DFT results

[PBEsol on rescaled r²SCAN geometries] Au (space group Fm3̄m), freestanding 1.19 nm thick membrane with (111) surface orientation, made, 5 atomic layers, with 6.8 O atoms/nm² adsorbed in an ordered layer on the top face (remark: partly reconstructed from the ideal cut): DOS at EF per conductor atom = 0.338 states/(eV atom)
[rev-vdW-DF2] MoOI3 adsorbed on Mo/Si-terminated tetragonal MoSi2(110) (remark: this method missed its lab check): surface binding energy of the adsorbate, Eb (negative if bound) = -5.51 eV, ΔE_form (ref. Mo(s), HI(g), H₂O(g), H₂(g)) = -6.25 eV
[HSE06 on r²SCAN+rVV10 geometries] antipolar orthorhombic (Pbca) HfO2 with Sc on 12.5% of the cation sites and compensating vacancies on 3.12% of the O sites, clamped to the polar phase's (001) plane at -2% biaxial strain, in its own lowest orientation, one quasi-random Hf28Sc4O62 cell (remark: not checked against measurements): E_HOMO − E_HOMO(polar Pca2_1 film), anion-aligned = -0.16 eV, anion-aligned conduction band edge, with the polar Pca21 film's conduction band edge as zero = -0.20 eV
[PBEsol on HSE06 geometries] m-O₂Zr, Cl-for-O substitution complexed with a Sc-for-Zr substitution, charge +1, spin 1/2, on the O site with 3 Zr at a mean 2.09 Å, about C1 symmetry, nucleus: Zr with 7 O at 2.04 to 2.27 Å, 2.18 Å from the atom with the most spin (remark: this charge is never the stable one): CQ(⁹¹Zr) = 11.0 MHz, net unpaired spin inside the atomic Voronoi polyhedron = -0.012 electrons
[hybrid DFT (HSE06)] beta-N₄Si₃, Bi-for-Si substitution, charge 0, spin 1/2, about Cs symmetry, nucleus: Si with 4 N at 1.69 to 1.76 Å, 3.97 Å from the atom with the most spin (remark: this charge is never the stable one): net unpaired spin inside the atomic Voronoi polyhedron = 0.005 electrons, s-projected spin magnetization within the atom's PAW sphere = -0.001 electrons, p-projected spin magnetization within the atom's PAW sphere = 0.001 electrons, d-orbital spin population in the atom's PAW sphere = 0.002 electrons
[HSE06-D3(BJ)//r²SCAN+rVV10] Si0.5Ge0.5(100)-(2×1), with one H on each dimer atom, etch step (*Ge)2(*GeH)SiF + HF(g) + H2O(g) → (*Ge)(*GeH)SiF2 + *GeH + H2O(g) (HF breaking the Si-Ge back bond, with H2O as the proton's relay), at the Si that starts bonded to F at 1.61, Ge at 2.38, Ge at 2.39 and Ge at 2.45 Å, whose 2.39 Å bond breaks, 1.22 nm² cell (remark: r2SCAN+rVV10 missed its lab check on barriers; a higher saddle may lie on the way; one random arrangement of the alloy; the saddle covers only a later part of the step; the saddle covers only part of the step): backward barrier from the surface-bound products = 1.26 eV
[transition-state theory with Eckart tunneling on PW6B95-D3(BJ)//ωB97X-D3(BJ)] reaction of Sn(CH₃)₃(OH) with H₂O to form Sn(CH₃)₂(OH)₂ and CH₄ in the gas phase (remark: the same calculation in ωB97M-V missed its lab check on rates): log10 k at 100 °C (high-pressure limit, k in cm³ molecule⁻¹ s⁻¹) = -31.8, log10 k at 200 °C (high-pressure limit, k in cm³ molecule⁻¹ s⁻¹) = -28.1, log10 k at 300 °C (high-pressure limit, k in cm³ molecule⁻¹ s⁻¹) = -25.6, log10 k at 400 °C (high-pressure limit, k in cm³ molecule⁻¹ s⁻¹) = -23.8
[ωB97X-D3(BJ)] gaseous YCl3(NMe3)⁺, doublet, in loosely held pieces, cation of: trichloro(trimethylamine)yttrium: ZPE = 3.372 eV
[r²SCAN+rVV10] organosilicate glass (SiCOH) with CH3/Si = 1 (Si₂₂C₂₂O₃₃H₆₆ model), reaction Si-O + H2S → Si-SH + H-O of one molecule with one Si-O bond, at one 1.62 Å bond picked as typical, with the attacked Si bonded to 3 O and 1 C, and the leaving O to 2 Si at an angle of 148° to the bond, before the molecule comes (remark: the glass is a bond-switching model): Bader charge on the attacked Si atom = 3.16 e, QTAIM charge of the leaving O atom = -1.64 e
[PBE0-D3(BJ)/SMD//B3LYP-D4] aqueous cleavage of the Ti-N bond of Ti(NH2)3-NHTi(NH2)3 (a cluster model of a nitrogen-rich nitride of Ti) by HF with H3O⁺, 3 further explicit waters, etchant at 1 mol/L, its parts already together, a path on which the metal first binds the new group (remark: this method missed its lab check; the metal has fewer neighbors than in many solids, so may react far more easily than its film; the metal may hold too few waters; ωB97M-V's barriers on metals are below measured ones; forms with a further bridge, which can be much lower, were left out): Gibbs free energy of activation ΔG‡ at 25 °C for the greatest climb from the reactants or any previously reached minimum = 44.6 kJ/mol, log10 of the Eyring rate constant per bond (s⁻¹) at 25 °C and 1 M preassociated etchant = 5.0
[HSE06-D3(BJ)//r²SCAN+rVV10] single sheet of h-BN, reaction ZnEt2 → ZnEt* + Et* (dissociative adsorption), 1.35 nm² cell (remark: not checked against measurements): energy change on reactant adsorption (adsorbed minus separated) = -0.52 eV, reaction energy relative to the separated reactants = 0.86 eV
[DFT (r2SCAN)] anatase O₂Ti (space group I4₁/amd), Y-for-Ti substitution, net spin 2 μB at charge +1 and 1 μB at charge 0 (remark: the same atoms are lower as another defect; such energies were too low in their lab check): vertical PL energy, conduction band electron captured by the defect at q = +1 = 1.21 eV
[HSE06-D3(BJ)//r²SCAN+rVV10] Si(111), with one H on each top Si atom, etch step (*Si)SiBr3 + H(g) → *Si• + SiHBr3(g) (H• breaking the last Si-Si back bond), 1.15 nm² cell (remark: this method missed its lab check on barriers; for an etchant aimed at that atom, though a free one may go elsewhere; no saddle was found; semilocal DFT tends to lower or remove radicals' barriers): overall activation barrier including desorption (largest uphill energy difference from any state to a later one) = 0.52 eV
[DFT (r2SCAN)] Ti3SiC2 (space group P63/mmc), Bi migration by the vacancy mechanism, on Si's site, paired with a vacancy of Si: QTAIM (Bader) net atomic charge of Bi at the saddle point = -0.99 e, transition-state bismuth magnetic moment = 0.04 Bohr magnetons, relaxation volume ΔV_rel at the transition state = 12.6 Å3, nearest bismuth-titanium distance at the transition state = 2.58 Å, nearest bismuth-silicon distance at the transition state = 2.69 Å, nearest bismuth-carbon distance at the transition state = 3.26 Å
[HSE06 on r²SCAN geometries] a-Ga-Zn-O (cation ratio Ga:Zn = 1:2), Ga atom (bonded to 5 O; 3.85 Å from the defect) at an O vacancy (charge 0; the missing O was bonded to 2 Ga and 1 Zn; nearest metals Zn at 1.5 Å, Ga at 1.9 Å, Ga at 2.4 Å, Zn at 3.2 Å and Zn at 3.4 Å) (remark: such values missed their lab check; a learned potential made the glass): ⁷¹Ga quadrupole coupling C_Q (eQV_zz/h) = -16.1 MHz
[ωB97M-V/SMD//B3LYP-D4] Si-O bond breaking by H₃PO₄(aq) in SiO₂ modeled as a Si(OH)₂F-OSi(OH)₃ cluster, 1 further explicit water, etchant at 1 mol/L, associative path (remark: this method missed its lab check): relative electronic energy of the product complex (separated reactants set to zero) = -50.9 kJ/mol